First-principles data

compound & symmetry & system & method & remark & substitution energy E$_{sub}$ [eV] \\
\hline
intermetallic Zr$_3$Ir$_4$ & R$\bar{3}$ & substitutional platinum impurity at the iridium site (14-fold site), 1 in 16 & LDA & doubtful: it includes the strain energy of another functional's geometry & -0.6 \\
cadmium zinc sulfide CdZn$_2$S$_3$ & Cm & substitutional aluminum impurity at the cadmium site (site 2 of 2), 1 in 6 & r2SCAN & - & 0.4 \\